Simulation summary

Formula	Space group	Method	Result
GdBrF$_2$	R-3m, no. 166	r2SCAN+rVV10	energy separation between the spin-up and spin-down valence band maxima 0.04 eV; energy of the other spin channel's band edge above the conduction band minimum 1.71 eV
Sr$_2$Pt$_4$Ga$_3$Bi	P-4m2, no. 115	r2SCAN	hyperbolic window width 0.00 eV; average interband ε₂ between 800 and 2500 nm 42
Tl$_3$Bi$_2$NpTe$_6$	C2/m, no. 12	r2SCAN+rVV10 shifted to the HSE06 gap	static index of refraction (electronic only) 3.97; ε$_{inf}$ 15.7; real refractive index (589 nm) 5.58; double refraction at long wavelengths 0.062; Δn(589 nm) 0.245; direct absorption onset at α = 1 μm⁻¹ 1.40 eV
TlInZrCl$_6$	P-31c, no. 163	r2SCAN+rVV10	mean atoms-in-molecules (AIM) charge on Tl 0.80 e; mean atoms-in-molecules (AIM) charge on In 0.86 e; mean atoms-in-molecules (AIM) charge on Zr 2.44 e; mean atoms-in-molecules (AIM) charge on Cl -0.68 e
Pt$_5$GeAs	P4/mmm, no. 123	r2SCAN	imaginary part of the interband dielectric function at 0.5 eV 24; imaginary part of the interband dielectric function at 0.75 eV 25; imaginary part of the interband dielectric function at 1 eV 28; imaginary part of the interband dielectric function at 1.25 eV 23; imaginary part of the interband dielectric function at 1.5 eV 35; imaginary part of the interband dielectric function at 2 eV 41
NaVSi2O6	C2/c	r2SCAN+U	unsigned quadrupole coupling constant (QCC) of V 10.4 MHz; highest ν$_{NQR}$(V) 2.23 MHz; main component V$_{zz}$ of the EFG tensor at Si -3.05 ×10²¹ V/m²; Si quadrupolar asymmetry parameter η$_Q$ 0.14
LiZn$_5$F$_{12}$	Cmmm, no. 65	r2SCAN	minimum Zn–F interatomic distance 1.95 Å; minimum Li–F interatomic distance 2.00 Å
nickel diselenite (NiSe$_2$O$_5$)	C2/c, no. 15	r2SCAN+U	largest sphere-integrated spin magnetisation 1.72 μB
C16H14N6O	P-1	r2SCAN+rVV10	electron effective mass at 7° from [11−1] 4.3 m₀; electron effective mass at 13° from [111] 12 m₀; electron effective mass at 6° from [1−10] 28 m₀
Li3ZrV2S6	C2/m	r2SCAN	volume 16.8 Å³ per atom
CrSnIrO$_6$	P4$_2$nm, no. 102	r2SCAN+U	volume magnetization μ$_{0M}$ 0.12 T
KCaF3	Pnma	r2SCAN	unsigned quadrupole coupling constant (QCC) of Ca 0.384 MHz; highest ν$_{NQR}$(Ca) 0.079 MHz